At the PBEsol level, MgAu2Ga in P63/mmc shows a density of states within about 0.2 eV of the Fermi level of 0.219 states/eV per atom.